Crystal, Symmetry, Case, Theory, Remark, "Site energy (0.9 Å from the fault's middle towards the cation face, in cubic stacking) [eV]", "Site energy (1.6 Å from the fault's middle towards the anion face, in cubic stacking) [eV]", "Site energy (3.5 Å from the fault's middle towards the cation face, in cubic stacking) [eV]", "Site energy (4.1 Å from the fault's middle towards the anion face, in cubic stacking) [eV]", "Site energy (13.5 Å from the fault's middle towards the cation face, in hexagonal stacking) [eV]"
hexagonal SiC, No. 186, "As_C at the (0001) double Shockley stacking fault (2SSF) of type (6,2), polytype: 4H, Zhdanov order: toward the Si face, charge: +1, reference: same defect at the bulk cubic site on the polar fault's lower-energy side", r2SCAN (VASP), not checked against measurements; uncertain by about 0.01 eV from the potential step across the fault, 0.179, 0.113, 0.242, 0.008, 0.259